Calculated properties

DFT (LDA) gives Ba3La (space group P-6m2) (on the lattice of Ba3Sr) an average DOS within approximately ±0.2 eV of the Fermi level of 1.542 states/eV per atom.
PET-OMat-S (machine-learned potential) predicts that ScYN2 (space group Pmmn) has a heat of formation of -1.83 eV atom⁻¹.
PBEsol+DMFT predicts that HfTi2InC (space group P4/mmm) has a maximum PM-phase persistent d-shell moment of 0.242 μB, a maximum short-time (τ = 0) d-shell moment of 1.611 μB and a quasiparticle mass enhancement factor m*/m_b of 1.249.
DFT-PBEsol gives CsLiCdS2 (space group P3m1) a directionally averaged hole effective mass (harmonic mean) of 0.669 m₀, a G_Hill of 19.47 GPa, a polycrystalline Young's modulus (Hill) of 49.38 GPa, an elastic tensor component C11 of 59.69 GPa and an elastic tensor component C12 of 23.03 GPa.
DFT-PBEsol predicts that Mg5Si (space group P-62m) (remark: doubtful) has an average DOS within approximately ±0.2 eV of the Fermi level of 0.396 states/eV per atom.
DFT (r2SCAN) predicts that ScTa5 (space group Cmmm) (on the lattice of ScMo5) has an EPC constant λ of 1.729 and an electron mean free path at room temperature of 1.525 nm.
DFT-PBEsol gives CaLaPdCu (space group Amm2) (remark: without LO-TO splitting) a highest optical phonon frequency at Γ of 183 cm^-1.
DFT-PBEsol predicts that Ag2CoSn (space group P6_3/mmc) has an average DOS within approximately ±0.2 eV of the Fermi level of 0.800 states/eV per atom, an electron spin polarization in an energy window around E_F of -11.52 %, a G_Hill of 38.36 GPa, a polycrystalline Young's modulus (Hill) of 104.1 GPa, an elastic tensor component C11 of 192.7 GPa and an elastic tensor component C12 of 120.6 GPa.
DFT (r2SCAN) predicts that BaNi3Ga2 (space group P6/mmm) has a heat of formation of -0.29 eV atom⁻¹.
DFT (r2SCAN) gives Mn2CoGe (space group F-43m) (-0.75% uniaxial strain along [001]) a cell volume per atom of 13.2 Å³/atom.
DFT-PBEsol predicts that BaSrZn (space group P4/mmm) (on the lattice of BaCaZn) has a phonon-limited in-plane resistivity ρ_ab at room temperature of 35.98 μΩ·cm, a ρ_c (phonon-limited, 300 K) of 62.61 μΩ·cm, an EPC constant λ of 0.416 and an electron mean free path at room temperature of 4.486 nm.
DFT (r2SCAN) gives ZrGeO4 (space group Cmmm) (-1.5% uniaxial strain along [100]) a cell parameter a of 6.431 Å, a cell length b of 6.676 Å, a lattice parameter c of 3.091 Å, a crystallographic density D_x of 5.703 g/cc, a mean nearest-neighbor separation of 1.927 Å and a shortest O nearest-neighbour distance of 1.855 Å.
hybrid DFT (HSE06) gives MgBeGe2P4 (space group I-4) (-1.2% biaxial strain in the (001) plane) a cell volume per atom of 19.3 Å³/atom.
DFT-PBEsol predicts that Nb2Ta3V (space group R-3m) has a computed bandgap of 0.00 eV.
DD-r2SCANH predicts that Rb2Na2HgAs2 (space group R-3m) has a computed bandgap of 1.79 eV.
Stillinger-Weber (force field) predicts that Cd3Hg2SeTe4 (space group R3m) (-2.4% biaxial strain in the (10-10) plane) has an elastic strain energy of 9.141 meV/atom and a ⟨σ_∥⟩ (tension positive) of -1.891 GPa.
PET-MAD-S 1.6 (machine-learned potential) gives AgZr3 (space group I4/mmm) (on the lattice of MgZr3) (remark: without LO-TO splitting) a highest optical phonon frequency at Γ of 179 cm^-1.
HISS gives Mg2RuIn3 (space group R-3m) a θ_D from elastic constants of 288.6 K.
PET-OMAD-S (machine-learned potential) gives Y2SSe2 (space group Immm) a G_Hill of 29.06 GPa, a polycrystalline Young's modulus (Hill) of 73.89 GPa, a Poisson's ratio ν_H in the Hill approximation of 0.271, a polycrystalline longitudinal sound velocity of 4.502 km s⁻¹, a transverse acoustic velocity v_T in polycrystalline form of 2.522 km s⁻¹ and a θ_D from elastic constants of 279.5 K.
HSE06+D3 predicts that 3R-ZnIn2S4 (+1% biaxial strain in the (0001) plane) has a cell parameter a of 3.917 Å, a lattice parameter c of 36.45 Å, a crystallographic density D_x of 4.354 g/cc, a mean nearest-neighbor separation of 2.440 Å, a shortest Zn nearest-neighbour distance of 2.312 Å and a distance from Zn to its farthest first-shell neighbor of 2.614 Å. As measured, unstrained ZnIn2S4 ((III)a layered polytype, R3m) has a density of 4.42 g/cm³. As measured, unstrained ZnIn2S4 (α, R3m) has a = 3.85, c = 37.06 Å.
DFT (r2SCAN) gives Pt2CoNi (space group C2/m) a crystallographic density D_x of 15.66 g/cc, a mean nearest-neighbor separation of 2.632 Å, a cell parameter a of 8.641 Å, a cell length b of 2.703 Å, a lattice parameter c of 4.684 Å and a β (conventional cell) of 100.2 °.
DFT-PBEsol predicts that HgSn4SeTe4 (space group I4mm) has a cell volume per atom of 29.3 Å³/atom.
hybrid DFT (HSE06) predicts that Al5P2AsBi2 (space group I-4m2) has a cell volume per atom of 25.1 Å³/atom.
mBEEF gives AlPOTe3 (space group P1) a heat of formation of -0.71 eV atom⁻¹.